Computed values

crystal, space group, case, theory, result
(0 1 0)-oriented Ca5S4Se surface, C2/m, slab thickness = 4.0 Å, DFT-r2SCAN, electron affinity χ 1.85 eV
IrMgGe, P-62m, "substitutional gallium impurity at the germanium site (Ga_Ge) (next to 3 Ir and 6 Mg), 1-in-9 replacement", DFT-r2SCAN, energy of substitution 0.10 eV
WZr2Ge2, P4/mbm, "substitutional niobium impurity at the zirconium site (Nb_Zr), 1-in-12 replacement", DFT-r2SCAN, "near-Fermi-level density of states (DOS, window half-width ≈ 0.4 eV) 0.348 states/eV per atom"
CuPt2Hf, I4/mmm, -, DFT-PBEsol, frequency of the lowest Γ-point optical mode (negative values denote imaginary frequencies) 116.4 1/cm